DFT results

DFT (PBEsol) predicts that Ca4GeP (No. 123) has a min. optical phonon freq. at Γ (imag. as negative) of 83.46 1/cm, a ρph(300 K) in the ab plane of 34.29 uOhm cm, an e-ph resistivity at 300 K (I ∥ c) of 27.97 uOhm cm, a dimensionless electron–phonon coupling λel-ph of 0.175 and a 300 K electron mean free path of 10.09 nm.

HSE06+D3(BJ) gives SnSTe (P21/c) a theoretical E_gap of 1.46 eV.

DFT-LDA gives Sc4P3Se (No. 221) a min. optical phonon freq. at Γ (imag. as negative) of 122.6 1/cm.

PET-OMAD-S (machine-learned potential) predicts that ScTiRh4Ge4 (No. 65) has a VRH shear modulus G of 39.57 GPa, a polycrystalline Young's modulus (Hill) of 109.4 GPa, a Γ-point frequency of the computational cell's topmost phonon branch of 334.4 1/cm, a ΔE_mix vs. I4/mmm ScRh2Ge2 and I4/mmm TiRh2Ge2 of -0.742 meV atom⁻¹, a ν_VRH of 0.383 and a polycrystalline longitudinal sound velocity of 5.011 km s⁻¹.

optPBE-vdW predicts that NiAlSb (No. 216) has an average DOS within approximately ±0.2 eV of the Fermi level of 0.305 states/eV per atom and a mean Fermi velocity ⟨vF⟩ of 7.183 10⁵ m/s.

WC predicts that Nb2VRh (No. 123) (+4.5% biaxial strain in the (001) plane, other dimensions held) has an average DOS within approximately ±0.2 eV of the Fermi level of 0.995 states/eV per atom, a mean Fermi velocity ⟨vF⟩ of 2.856 10⁵ m/s, an elastic strain energy of 82.78 meV atom⁻¹ and an average of the two in-plane principal stresses (tension taken as positive) of 17.39 GPa.

hybrid DFT (HSE06) predicts that RbCdAsBr3Cl3 (No. 1) has a CBM effective mass of 1.28 m0.

r2SCAN+SOC gives Hf2RuCu (Fm-3m) (+0.8% uniaxial strain along [110]) an average DOS within approximately ±0.2 eV of the Fermi level of 0.654 states/eV per atom, a mean Fermi velocity ⟨vF⟩ of 3.656 10⁵ m/s, an elastic strain energy of 0.495 meV atom⁻¹ and a uniaxial tensile stress (negative in compression) of 1.186 GPa.